Calculated properties

CH₂ adsorbed on the CH₃-precovered Si-terminated NbSi₂(101̄2) surface (7.8 CH₃/nm²), surface cell area 1.53 nm²; r2SCAN+rVV10//rev-vdW-DF2 (remark: the same calculation in rev-vdW-DF2 missed its lab check on clean surfaces; the surface itself rearranges; an adsorbed state may be short-lived; may include a further rebuilding of the surface); reaction energy of formation from gaseous CH₄ and gaseous H₂ 1.23 eV; weakening of adsorption relative to the clean surface (positive if weaker) 0.80 eV